Computed values

TiN(001)–amorphous HfO2–TiN(001) junction with O added at an areal density of 5.2 nm⁻², Hf atom (bonded to 6 O at 1.95 to 2.20 Å; bonded to the added O; 3.9 Å into the amorphous HfO2 from the electrode's outer plane) at interstitial O (4.3 Å into the amorphous HfO2 from the electrode's outer plane) in a stack; LAK ΔSCF on r²SCAN geometries (remark: atoms' shifts narrowly missed their lab check; one small model of the interface; the stack has a lower, rebuilt form; includes a wider rearrangement of the stack; atoms move off their sites; the oxide's binding energies are probably too high); Hf 4f chemical shift with respect to HfF4 vapour (solid's binding energy from the Fermi level, vapour's from the vacuum level) -8.92 eV